N on O's site in amorphous Ga-Zn oxide (Ga:Zn = 1:1), at an O site originally bonded to Ga at 1.83 Å, Zn at 1.97 Å, Zn at 2.07 Å, Zn at 2.31 Å, Fermi level at the conduction band minimum, against ½N2 and ½O2 | HSE06 (remark: a learned potential made the glass; not checked against measurements, and a related check on crystals missed; a single hole may be bound too weakly; one site in one model) | formation energy in charge state 0 4.74 eV
gas-phase electron-impact dissociative ionization SnH(SiH₃) + e⁻ → H⁺ + Sn(SiH₃) + 2e⁻ | ωB97M-V//ωB97X-D3(BJ) (remark: not checked against measurements) | thermochemical onset at 0 K 16.01 eV
gaseous SnH3(NiPr2) | PBE0-D3(BJ) | minimum Sn-H distance from the central atom to a ligand 1.706 Å | largest Sn-H separation between central Sn and a ligand H 1.718 Å | d(Sn-N), centre to ligand 2.036 Å | intrinsic atomic orbital partial charge on the central tin 0.78 e | Bader charge of the central Sn atom 1.60 e
Mo(110) with a half-monolayer (2×1) array of O adatoms in 3-fold hollow positions, reaction MeOH → OMe* + H* (dissociative adsorption), 1.12 nm² surface cell | rev-vdW-DF2//r²SCAN+rVV10 (remark: not checked against measurements) | ΔE_ads before reaction (negative if bound) -0.86 eV | E(product) − E(separated reactants) -0.82 eV | energy change from the separated reactants to the product, at the best site located -1.92 eV
Ge(111):Cl, reaction SiCl2(g) + Cl* → SiCl3* (insertion in a surface bond) at a surface Ge atom, 1.25 nm² surface cell | transition-state theory on HSE06-D3(BJ)//r²SCAN+rVV10 (remark: not checked against measurements) | log₁₀ of the rate of crossing the barrier from the gas, per free site, in s⁻¹, at p = 1 Torr and T = 300 °C -0.4 | log₁₀ of the rate of crossing the barrier from the gas, per free site, in s⁻¹, at p = 1 Torr and T = 400 °C -0.2 | log₁₀ of the rate of crossing the barrier from the gas, per free site, in s⁻¹, at p = 1 Torr and T = 500 °C -0.1 | log10 of the rate constant in s⁻¹ from the adsorbed state at 300 °C 7.5 | log10 of the rate constant in s⁻¹ from the adsorbed state at 400 °C 8.0 | log10 of the rate constant in s⁻¹ from the adsorbed state at 500 °C 8.4
near-interfacial V_O in an amorphous HfO₂/InGaZn₄O₇ bilayer, both layers amorphous, 0.9 Å into the amorphous InGaZn4O7 from interface 2, total charge 0, reaction: the O vacancy + H2 → 2 H on its cations | r²SCAN (remark: one path at one site in one model; not checked against measurements) | reaction energy -0.37 eV
tantalum disilicide in #180, Taᵢ defect | r²SCAN + defect scattering theory (remark: not checked against measurements; less reliable, as a host atom has left its site) | isotropic average of the dilute-limit defect resistivity per at.% 72.8 μΩ cm per at.% | dilute-limit defect resistivity per at.% for current along a 81.4 μΩ cm per at.% | c-axis residual resistivity per atomic percent in the dilute limit 55.7 μΩ cm per at.%
monoclinic HfO2 in P21/c, F on O's site next to a vacancy of O, on the O site with 4 Hf neighbours at a mean 2.20 Å and the O site with 3 Hf neighbours at a mean 2.08 Å, net spin 0 μB at charge -1 and 1 μB at charge -2 | DD-r²SCAN (remark: a lower electronic state was found; the host also self-traps holes; such values missed their lab check) | spectral width of the emission at T = 0 K (h⁺ capture, initial q = -2) 0.47 eV